DFT results

Formula & Symmetry & Functional & Result \\
\hline
Y2Ni2Al & C2/c, no. 15 & r²SCAN & minimum Ni–Ni interatomic distance 2.46 Å; shortest Ni–Al distance 2.53 Å; shortest Y–Ni distance 2.85 Å \\
C6H16Br2GeP2 & C2/c, no. 15 & r²SCAN+rVV10 & shortest C–H distance 1.09 Å; shortest C–P distance 1.80 Å; shortest Ge–P distance 2.46 Å; shortest Ge–Br distance 2.75 Å \\
Pd5ZnSe & P4/mmm, no. 123 & r²SCAN & shortest Pd–Se distance 2.55 Å; minimum Pd–Pd interatomic distance 2.74 Å; shortest Pd–Zn distance 2.74 Å \\
Y5O4(SeO3)2Cl3 & C2/m, no. 12 & r²SCAN & shortest Se–O distance 1.66 Å; shortest Y–O distance 2.18 Å; shortest Y–Cl distance 2.82 Å \\
Zn2Ga3Al2 & Immm, no. 71 & r²SCAN & shortest Zn–Ga distance 2.58 Å; shortest Ga–Al distance 2.65 Å \\
C12H17NS2 & P21, no. 4 & r²SCAN+rVV10 & shortest H–N distance 1.02 Å; shortest C–H distance 1.08 Å; minimum C–C interatomic distance 1.39 Å; shortest C–S distance 1.82 Å \\
La3PdGa5O14 & P321, no. 150 & r²SCAN & shortest Ga–O distance 1.81 Å; shortest Pd–O distance 2.01 Å; shortest La–O distance 2.41 Å \\
Pt2GaSi2 & P63/mmc, no. 194 & r²SCAN & shortest Pt–Si distance 2.42 Å; shortest Pt–Ga distance 2.67 Å \\
MgZr3 & P4/mmm & r²SCAN & minimum Mg–Mg interatomic distance 3.16 Å; minimum Zr–Zr interatomic distance 3.16 Å \\
Ac2Mg6Si3 & P-62m, no. 189 & r²SCAN & shortest Mg–Si distance 2.67 Å; shortest Ac–Si distance 3.41 Å \\
Ti2FeNiIr2In2 & P-4m2, no. 115 & r²SCAN & shortest Ti–Fe distance 2.68 Å; shortest Ti–Ir distance 2.68 Å; shortest Ir–In distance 2.69 Å; shortest Ni–In distance 2.69 Å \\
Mn2RuGe & F-43m, no. 216 & r²SCAN & shortest Mn–Ge distance 2.60 Å; shortest Mn–Ru distance 2.60 Å \\
CmBr2 & P63/mmc, no. 194 & r²SCAN+rVV10 & Cm–Br nearest-neighbor distance 2.96 Å \\
ScTe2 & C2/m & r²SCAN+rVV10 & minimum Te–Te interatomic distance 2.80 Å; shortest Sc–Te distance 2.98 Å \\
La5Bi2Sb2 & Cmce, no. 64 & r²SCAN+rVV10 & shortest La–Sb distance 3.25 Å; shortest La–Bi distance 3.31 Å \\
Cs2NaGdBr6 & Fm-3m, no. 225 & r²SCAN+rVV10 & shortest Gd–Br distance 2.79 Å; shortest Na–Br distance 2.84 Å; shortest Cs–Br distance 3.98 Å \\
In2Ge3Br8 & C2/m & r²SCAN+rVV10 & shortest Ge–Br distance 2.67 Å; shortest In–Br distance 3.21 Å \\
V3WRh6 & P21/m, no. 11 & r²SCAN & shortest V–Rh distance 2.61 Å; minimum Rh–Rh interatomic distance 2.65 Å; shortest W–Rh distance 2.67 Å \\
Cs3NaPu2Cl9 & P-3m1 & r²SCAN+rVV10 & shortest Na–Cl distance 2.69 Å; shortest Pu–Cl distance 2.71 Å; shortest Cs–Cl distance 3.80 Å \\
Ba6PtIn2 & P21/c, no. 14 & r²SCAN & shortest Ba–Pt distance 3.08 Å; shortest Ba–In distance 3.56 Å \\
Li4Fe3V3Sb2O16 & P1, no. 1 & r²SCAN+U & shortest Li–O distance 1.80 Å; shortest V–O distance 1.93 Å; shortest Fe–O distance 1.94 Å; shortest Sb–O distance 1.98 Å \\
VMo4Ir5 & P4/mmm, no. 123 & r²SCAN & shortest V–Ir distance 2.66 Å; minimum Ir–Ir interatomic distance 2.75 Å; minimum Mo–Mo interatomic distance 2.75 Å \\
Sr2Zn3Al & Fmmm & r²SCAN & shortest Zn–Al distance 2.58 Å; shortest Sr–Zn distance 3.35 Å \\
Ti7Zn2In3 & Fmmm, no. 69 & r²SCAN & shortest Ti–Zn distance 2.78 Å; shortest Zn–In distance 2.85 Å; minimum Ti–Ti interatomic distance 2.87 Å; shortest Ti–In distance 2.88 Å \\
AlCrAsO6 & P-31c, no. 163 & r²SCAN+U & shortest As–O distance 1.83 Å; shortest Al–O distance 1.88 Å; shortest Cr–O distance 1.97 Å \\
Hg2SIBr & C2/m & r²SCAN+rVV10 & shortest Hg–S distance 2.36 Å; shortest Hg–Br distance 2.48 Å; shortest Hg–I distance 2.77 Å \\
Rb2Te3 & Immm & r²SCAN+rVV10 & minimum Te–Te interatomic distance 3.07 Å; shortest Rb–Te distance 3.73 Å \\
VIBr & P21/m, no. 11 & r²SCAN+U+rVV10 & shortest V–Br distance 2.65 Å; shortest V–I distance 2.84 Å \\
TaPd2Pt5 & I4/mmm & r²SCAN & minimum Pt–Pt interatomic distance 2.75 Å; shortest Ta–Pt distance 2.75 Å; shortest Pd–Pt distance 2.79 Å \\
Ti5AgSn3 & P63/mcm, no. 193 & r²SCAN & shortest Ti–Ag distance 2.77 Å; shortest Ti–Sn distance 2.78 Å; minimum Ti–Ti interatomic distance 2.82 Å \\
Ti2Pd2Zn3 & C2/m & r²SCAN & minimum Zn–Zn interatomic distance 2.41 Å; shortest Ti–Pd distance 2.57 Å \\
MgNi5P & P4/mmm, no. 123 & r²SCAN & shortest Ni–P distance 2.21 Å; shortest Mg–Ni distance 2.53 Å \\